Calculated properties

[r2SCAN+rVV10] CsLiMn2P2 (P4/nmm): net magnetic moment μ = 0.00 Bohr magnetons per atom
[DFT-r2SCAN] BaGdO (barium gadolinium oxide) (P4/nmm) (remark: the magnetic order is undecided): net magnetic moment μ = 0.11 Bohr magnetons per atom
[r2SCAN+rVV10] TiVO4(NO3) (P2_1/c): net magnetic moment μ = 0.00 Bohr magnetons per atom
[DFT-r2SCAN] Sc3AlCrN5 (Pm): net magnetic moment μ = 0.00 Bohr magnetons per atom
[DFT-r2SCAN] intermetallic Y2MgCo5Ni4 (Cm): net magnetic moment μ = 0.70 Bohr magnetons per atom
[r2SCAN+U] RbCuPdF5 (Imma): net magnetic moment μ = 0.00 Bohr magnetons per atom
[DFT-r2SCAN] MgNb2Si (magnesium niobium silicide) (I4/mcm): net magnetic moment μ = 0.00 Bohr magnetons per atom
[DFT-r2SCAN] Mn2GaSi (I4/mmm): net magnetic moment μ = 0.00 Bohr magnetons per atom